Calculated properties

| compound | symmetry | case | functional | remark | result | observed |
|---|---|---|---|---|---|---|
| cubic Cs$_3$SO$_4$Br | P$\bar{4}$3m, no. 215 | - | MN15-L | - | m$_e$* 0.59 mₑ | - |
| rhombohedral Pd$_3$Si$_2$ | R$\bar{3}$m, no. 166 | - | SevenNet-l3i5 (machine-learned potential) | - | G$_{Hill}$ 27.67 GPa; Young's modulus (Voigt–Reuss–Hill average) 77.48 GPa; c$_{11}$ 132.2 GPa; c$_{12}$ 95.75 GPa; c$_{13}$ 142.0 GPa; c$_{33}$ 321.8 GPa | - |
| HfPdCuGa | F-43m | - | MACE-MPA-0 (machine-learned potential) | - | lowest optical phonon frequency at Γ (imaginary shown as negative) 107.0 cm⁻¹ | - |
| hexagonal dinickel boride | P6$_3$/mmc, no. 194 | - | AM05 | - | enthalpy of formation -0.2 eV atom⁻¹ | Ni2B (tetragonal, I4/mcm): formation enthalpy = -63.8 kJ/mol (298 K) |
| tetragonal indium monoselenide | I4/mmm, no. 139 | - | r²SCAN+D4 | - | enthalpy of formation -0.6 eV atom⁻¹ | InSe (rhombohedral, R3m): formation enthalpy = -118 kJ/mol (298 K) |
| hexagonal Ga$_3$AsSb$_2$ | P6$_3$mc, no. 186 | - | r²SCAN | without LO-TO splitting | maximum zone-center phonon frequency (no LO-TO splitting) 251 cm⁻¹ | - |
| rhombohedral SbAsN$_6$ | R3, no. 146 | under uniaxial strain of +1% in the [11$\bar{2}$0] direction | GGA-PBEsol | - | lowest optical phonon frequency at Γ (imaginary shown as negative) 120.6 cm⁻¹ | - |
| MnReGa2Si2 | Imma | - | PET-OMat-S (machine-learned potential) | - | G$_{Hill}$ 116.8 GPa; Young's modulus (Voigt–Reuss–Hill average) 284.6 GPa; frequency of the highest optical mode at Γ in the computed cell 430.8 cm⁻¹; mixing energy relative to ReGaSi and MnGaSi in the P4/nmm structure 25.85 meV per atom; Poisson's ratio from the Hill-averaged bulk and shear moduli 0.218; aggregate compressional wave velocity V$_P$ 5.978 km s⁻¹ | - |